Calculations on Re diffusion via vacancies in AlV2C (space group P63/mmc) (replacing aluminum, with an aluminum-site vacancy as its partner) with DFT (r2SCAN) yield a μ(Re) in the lowest-energy state of 0 Bohr magnetons, a ΔV_rel (ground state) of -2.2 Å3, a closest Re-V contact in the lowest-energy structure of 2.67 Å and a closest Re-Al contact in the lowest-energy structure of 2.78 Å.